Relaxed structures from a DFT study of Be on Ga's site next to S on O's site in Ga2O3 (C2/m); at a 4-fold site of Ga and a 3-fold site of O

They can include metastable forms, forms that only their symmetry keeps from distorting, and reference structures, such as a clean host or a free molecule. Many lattices were held, and may come from another functional. Learned potentials proposed many of the starting structures, and made any amorphous part.

A supercell with the defect (1 Be, 31 Ga, 47 O and 1 S atoms, charge +1), relaxed in r2SCAN:
80
Lattice="-7.5171 -1.5199 5.6388 -6.1283 7.5996 -0.0022 -4.7395 -7.5996 -5.6432" pbc="T T T"
O -8.846 -3.041 -5.311
Ga -6.967 -6.082 -4.601
Ga -6.957 -3.096 -4.621
O -5.062 -6.022 -4.293
O -11.14 -1.483 -4.186
Ga -10.209 0.06 -4.213
Ga -4.031 -4.525 -3.976
Ga -10.128 -3.016 -3.963
O -7.291 -1.591 -3.463
O -7.294 -7.598 -3.424
O -7.33 -4.574 -3.431
S -7.734 1.299 -3.046
O -9.211 0.539 -2.625
O -9.653 -6.108 -2.214
O -9.702 -3.015 -2.171
O -3.561 -1.478 -2.188
O -9.737 3.145 -2.188
Ga -6.77 -4.513 -1.691
Ga -12.917 -3.044 -1.691
Ga -6.808 -1.412 -1.684
Ga -12.936 0.031 -1.661
Ga -6.829 4.408 -1.657
O -11.96 -4.586 -1.389
O -5.84 -2.965 -1.365
O -11.911 -1.494 -1.398
O -11.891 1.536 -1.412
O -5.86 0.108 -1.25
O -5.892 2.854 -1.335
Be -6.698 1.482 -1.187
Ga -10.06 -7.64 -1.118
Ga -10.063 -4.596 -1.093
Ga -3.929 -2.973 -1.012
Ga -3.957 0.03 -1.042
Ga -9.987 1.65 -0.989
Ga -10.086 -1.657 -0.865
O -8.148 -4.537 -0.399
O -14.279 -3.072 -0.413
O -8.197 -1.473 -0.399
O -14.277 -0.002 -0.328
O -2.03 -0.011 -0.34
O -8.086 1.539 -0.284
O -8.155 4.551 -0.336
O -16.349 -1.56 0.222
O -10.234 0.015 0.231
O -10.238 -6.08 0.312
O -10.224 -3.094 0.407
O -4.081 -1.513 0.361
O -4.084 1.516 0.359
O -10.233 3.051 0.381
Ga -14.429 -1.66 0.934
Ga -14.481 1.61 0.899
Ga -8.304 0.033 1.033
Ga -8.327 6.085 1.043
Ga -8.32 -3.042 1.073
Ga -8.302 3.041 1.071
O -12.564 -4.556 1.353
O -6.432 -3.047 1.359
O -12.546 -1.522 1.353
O -6.421 0 1.433
O -12.612 1.47 1.373
O -6.393 3.061 1.434
Ga -5.425 -1.528 1.639
Ga -11.536 -0.007 1.646
Ga -11.599 3.01 1.65
Ga -11.582 -3.054 1.706
Ga -5.414 1.522 1.663
O -8.677 -4.592 2.19
O -8.719 -1.509 2.164
O -8.727 1.516 2.217
O -8.676 4.57 2.2
O -11.031 -0.01 3.404
O -11.138 2.986 3.415
O -11.055 6.04 3.395
Ga -8.255 -1.576 3.945
Ga -8.238 1.485 3.984
O -13.398 4.484 4.24
O -7.24 -0.05 4.256
Ga -11.475 4.513 4.526
Ga -11.499 1.477 4.576
O -9.579 1.513 5.279

A supercell with the defect (1 Be, 31 Ga, 47 O and 1 S atoms, charge +1), relaxed in HSE06:
80
Lattice="-7.5171 -1.5199 5.6388 -6.1283 7.5996 -0.0022 -4.7395 -7.5996 -5.6432" pbc="T T T"
O -8.844 -3.04 -5.299
Ga -6.962 -6.083 -4.599
Ga -6.954 -3.099 -4.617
O -5.053 -6.023 -4.303
O -11.127 -1.476 -4.191
Ga -10.204 0.065 -4.222
Ga -4.033 -4.526 -3.974
Ga -10.134 -3.013 -3.962
O -7.269 -1.591 -3.463
O -7.267 -7.597 -3.421
O -7.303 -4.577 -3.429
S -7.738 1.292 -3.046
O -9.206 0.556 -2.643
O -9.681 -6.112 -2.219
O -9.728 -3.018 -2.168
O -3.588 -1.475 -2.189
O -9.755 3.146 -2.186
Ga -6.763 -4.513 -1.689
Ga -12.91 -3.043 -1.689
Ga -6.809 -1.412 -1.682
Ga -12.925 0.031 -1.659
Ga -6.827 4.405 -1.656
O -11.965 -4.585 -1.381
O -5.847 -2.964 -1.36
O -11.91 -1.495 -1.392
O -11.891 1.536 -1.408
O -5.866 0.105 -1.251
O -5.898 2.854 -1.329
Be -6.707 1.479 -1.192
Ga -10.062 -7.644 -1.127
Ga -10.067 -4.603 -1.099
Ga -3.933 -2.969 -1.015
Ga -3.965 0.033 -1.044
Ga -9.988 1.658 -0.981
Ga -10.09 -1.668 -0.848
O -8.151 -4.539 -0.411
O -14.278 -3.067 -0.423
O -8.203 -1.471 -0.406
O -14.276 0.001 -0.34
O -2.032 -0.012 -0.348
O -8.093 1.538 -0.284
O -8.158 4.55 -0.345
O -16.346 -1.559 0.22
O -10.235 0.012 0.242
O -10.233 -6.077 0.321
O -10.221 -3.09 0.424
O -4.079 -1.517 0.369
O -4.081 1.514 0.367
O -10.232 3.048 0.394
Ga -14.426 -1.666 0.929
Ga -14.476 1.617 0.886
Ga -8.3 0.034 1.037
Ga -8.322 6.088 1.043
Ga -8.317 -3.043 1.086
Ga -8.296 3.043 1.074
O -12.544 -1.523 1.348
O -12.557 -4.558 1.353
O -6.428 -3.051 1.353
O -6.415 -0.003 1.422
O -12.61 1.471 1.367
O -6.386 3.063 1.43
Ga -5.431 -1.531 1.632
Ga -11.548 -0.007 1.644
Ga -11.605 3.009 1.65
Ga -11.591 -3.054 1.706
Ga -5.422 1.52 1.656
O -8.653 -4.596 2.19
O -8.694 -1.509 2.169
O -8.699 1.518 2.222
O -8.645 4.573 2.202
O -11.055 -0.009 3.401
O -11.164 2.985 3.416
O -11.08 6.036 3.388
Ga -8.25 -1.575 3.95
Ga -8.234 1.485 3.99
O -13.405 4.482 4.242
O -7.244 -0.049 4.259
Ga -11.481 4.512 4.523
Ga -11.506 1.476 4.576
O -9.582 1.515 5.273

A supercell with the defect (1 Be, 31 Ga, 47 O and 1 S atoms, charge +1), relaxed in PBEsol:
80
Lattice="-7.5171 -1.5199 5.6388 -6.1283 7.5996 -0.0022 -4.7395 -7.5996 -5.6432" pbc="T T T"
O -8.847 -3.039 -5.311
Ga -6.968 -6.082 -4.598
Ga -6.956 -3.095 -4.617
O -5.061 -6.022 -4.292
O -11.138 -1.48 -4.181
Ga -10.208 0.062 -4.215
Ga -4.03 -4.527 -3.973
Ga -10.13 -3.014 -3.963
O -7.296 -1.588 -3.461
O -7.299 -7.598 -3.423
O -7.337 -4.574 -3.431
S -7.734 1.306 -3.043
O -9.208 0.538 -2.627
O -9.647 -6.108 -2.216
O -9.699 -3.015 -2.171
O -3.552 -1.48 -2.188
O -9.725 3.142 -2.188
Ga -6.769 -4.514 -1.692
Ga -12.916 -3.043 -1.691
Ga -6.807 -1.413 -1.684
Ga -12.933 0.031 -1.662
Ga -6.829 4.408 -1.659
O -11.964 -4.587 -1.389
O -5.841 -2.967 -1.367
O -11.912 -1.495 -1.397
O -11.893 1.537 -1.412
O -5.861 0.106 -1.255
O -5.894 2.854 -1.343
Be -6.704 1.48 -1.19
Ga -10.062 -7.639 -1.123
Ga -10.065 -4.597 -1.098
Ga -3.93 -2.974 -1.015
Ga -3.959 0.029 -1.047
Ga -9.988 1.648 -0.99
Ga -10.088 -1.66 -0.862
O -8.148 -4.536 -0.399
O -14.278 -3.07 -0.411
O -8.196 -1.473 -0.398
O -14.275 -0.002 -0.328
O -2.031 -0.011 -0.34
O -8.088 1.537 -0.283
O -8.153 4.549 -0.335
O -16.348 -1.556 0.219
O -10.235 0.014 0.232
O -10.239 -6.083 0.309
O -10.224 -3.097 0.408
O -4.081 -1.514 0.36
O -4.086 1.516 0.357
O -10.234 3.051 0.38
Ga -14.426 -1.657 0.939
Ga -14.479 1.609 0.898
Ga -8.303 0.032 1.037
Ga -8.326 6.086 1.045
Ga -8.317 -3.043 1.079
Ga -8.301 3.042 1.075
O -12.56 -4.557 1.355
O -6.429 -3.047 1.358
O -12.542 -1.523 1.355
O -6.419 -0.001 1.432
O -12.609 1.471 1.373
O -6.391 3.063 1.432
Ga -5.425 -1.528 1.639
Ga -11.538 -0.007 1.648
Ga -11.582 -3.055 1.708
Ga -5.417 1.522 1.662
Ga -11.6 3.01 1.65
O -8.682 -4.594 2.19
O -8.725 -1.51 2.165
O -8.732 1.516 2.217
O -8.681 4.571 2.201
O -11.023 -0.009 3.404
O -11.131 2.989 3.415
O -11.049 6.041 3.394
Ga -8.255 -1.575 3.945
Ga -8.241 1.484 3.984
O -13.401 4.484 4.239
O -7.243 -0.049 4.256
Ga -11.476 4.515 4.522
Ga -11.502 1.48 4.573
O -9.581 1.514 5.28

A supercell with the defect (1 Be, 31 Ga, 47 O and 1 S atoms, charge +1), relaxed in RPBE:
80
Lattice="-7.5171 -1.5199 5.6388 -6.1283 7.5996 -0.0022 -4.7395 -7.5996 -5.6432" pbc="T T T"
O -8.86 -3.042 -5.331
Ga -6.978 -6.08 -4.59
Ga -6.963 -3.092 -4.615
O -5.071 -6.022 -4.265
O -11.152 -1.487 -4.16
Ga -10.217 0.056 -4.208
Ga -4.024 -4.524 -3.973
Ga -10.12 -3.014 -3.965
O -7.347 -1.59 -3.456
O -7.349 -7.597 -3.414
O -7.388 -4.569 -3.425
S -7.739 1.302 -3.035
O -9.203 0.496 -2.6
O -9.6 -6.106 -2.218
O -9.646 -3.007 -2.183
O -3.496 -1.48 -2.193
O -9.684 3.142 -2.194
Ga -6.775 -4.508 -1.697
Ga -12.921 -3.043 -1.694
Ga -6.81 -1.406 -1.692
Ga -12.943 0.035 -1.661
Ga -6.836 4.403 -1.662
O -11.956 -4.588 -1.4
O -5.832 -2.961 -1.38
O -11.908 -1.491 -1.411
O -11.892 1.541 -1.42
O -5.891 2.845 -1.365
O -5.856 0.114 -1.265
Be -6.7 1.48 -1.201
Ga -10.058 -7.636 -1.124
Ga -10.052 -4.59 -1.106
Ga -3.95 0.029 -1.054
Ga -3.92 -2.974 -1.02
Ga -9.984 1.644 -0.998
Ga -10.076 -1.645 -0.89
O -8.137 -4.533 -0.386
O -14.269 -3.073 -0.399
O -8.185 -1.47 -0.391
O -14.268 -0.006 -0.309
O -2.019 -0.009 -0.325
O -8.068 1.539 -0.286
O -8.142 4.552 -0.322
O -16.358 -1.558 0.221
O -10.241 0.02 0.217
O -10.246 -6.091 0.301
O -4.092 -1.508 0.35
O -4.096 1.519 0.348
O -10.234 -3.097 0.385
O -10.241 3.056 0.367
Ga -14.486 1.602 0.915
Ga -14.43 -1.654 0.951
Ga -8.308 0.033 1.037
Ga -8.327 -3.042 1.077
Ga -8.309 3.042 1.079
Ga -8.336 6.085 1.056
O -12.567 -4.554 1.368
O -6.436 -3.044 1.37
O -12.543 -1.523 1.373
O -12.614 1.47 1.393
O -6.398 3.064 1.447
O -6.427 -0.001 1.455
Ga -5.418 -1.527 1.647
Ga -11.567 -3.054 1.71
Ga -11.526 -0.006 1.652
Ga -5.411 1.523 1.667
Ga -11.594 3.012 1.65
O -8.734 -4.594 2.195
O -8.774 -1.509 2.164
O -8.778 1.516 2.216
O -8.735 4.568 2.209
O -10.975 -0.009 3.401
O -11.08 2.989 3.406
O -11 6.044 3.395
Ga -8.266 -1.58 3.938
Ga -8.246 1.483 3.976
O -13.395 4.481 4.225
O -7.241 -0.052 4.25
Ga -11.467 4.516 4.514
Ga -11.496 1.481 4.563
O -9.571 1.513 5.289
